surface-hydroxylated (0001) α-Al₂O₃ (areal density of bridging OH = 15.3 nm⁻²), surface O atom (bonded to H and 2 Al, and to Ti of the adsorbate; donating 2 H bonds to O; 0.1 Å below the adsorbate-free surface's top heavy atom) beside the adsorbed product of the step O-H* + O-TiCl3* → (O)2TiCl2* + HCl (earlier: TiCl4 binds at O-H and loses Cl as HCl), adsorbate coverage of 0.73 per nm² by r²SCAN+rVV10 (remark: the product may have lower forms) -> O-H bond distance 0.98 Å, minimum bond distance r_min(O–Al) 1.86 Å, max. O-Al bond distance 1.96 Å, O–Ti(ads) bond length 2.16 Å, shortest H···O distance as hydrogen-bond donor 2.03 Å
bare (111)-oriented iridium surface, O atom (bonded to H, and to 2 Ir of the surface) of intact adsorbed OH, adsorbate coverage of 0.98 per nm² by r²SCAN+rVV10 -> O-H bond distance 0.97 Å, O(adsorbate)-Ir(surface) bond distance 2.13 Å, height above the topmost non-hydrogen atom of the adsorbate-free surface 1.7 Å
formation of In(CH₂)(CH₃)₂ and HCl from In(CH₃)₃ and a free Cl atom via gas-phase abstraction by r²SCAN-D4//ωB97X-D3(BJ) -> ΔHr(T = 298 K) -26.5 kJ mol⁻¹
amorphous 3:1:2 indium-gallium-zinc oxide, O atom (bonded to 2 In and 2 Zn; 3.42 Å from the defect) at an O vacancy holding two H (charge +2; as one H on metal and a hydroxyl; the missing O was bonded to 1 In, 1 Ga and 2 Zn; nearest metals Zn at 1.7 Å, Ga at 2.0 Å, Zn at 2.1 Å, In at 3.0 Å and Ga at 3.4 Å) by r²SCAN (remark: not checked against measurements; a learned potential made the glass; includes a lasting rearrangement of the glass; without the cell's charged background, about 0.2 eV higher per unit of positive charge; with the core hole its sign may differ) -> initial-state chemical shift of the O 1s binding energy from its mean in the defect-free film 0.08 eV, O 1s binding energy shift without final-state effects, relative to the same atom in the absence of the defect 0.17 eV